Computed values

[HSE06 on r2SCAN geometries] low-density a-InGaZnO₄ (ρ = 5.24 g/cm³), O atom (bonded to 3 In and 1 Zn; to 2 In and 1 Zn without the defect; 2.79 Å from the defect) at interstitial H (charge -1; as H on metal; nearest metals In at 1.8 Å, In at 2.8 Å, Ga at 3.0 Å, Zn at 3.2 Å and In at 3.3 Å) (remark: such values missed their lab check; a learned potential made the glass; usually not the lowest form at this charge; includes a lasting rearrangement of the glass): quadrupole coupling C_Q of ¹⁷O = 4.37 MHz
[r2SCAN meta-GGA] amorphous Ga-Zn-O with Ga:Zn = 1:1, Ga atom (bonded to 4 O at 1.80 to 1.86 Å), defect-free, quenched sample 2 (remark: such values missed their lab check; a learned potential made the glass): quadrupole coupling C_Q of ⁷¹Ga = 9.5 MHz, field-gradient asymmetry η = 0.40
[r2SCAN+rVV10//rev-vdW-DF2] reaction Ru(Me-amd)2* → Ru(CH3NC(CH3)NCH2)(Me-amd)* + H* on Ru/Si-terminated CsCl-type RuSi(110), Me-amd: N,N'-dimethylacetamidinate (remark: the same calculation in rev-vdW-DF2 missed its lab check; the barrier may be far too high, as the path may not begin at the reactant's lowest pose): activation barrier from the adsorbed reactant = 1.46 eV
[rev-vdW-DF2//r2SCAN+rVV10] TiCl4 adsorbed on a free monolayer of MoSe2, coverage 0.66 per nm², intact (remark: not checked against measurements): adsorption energy (negative if bound) = -0.39 eV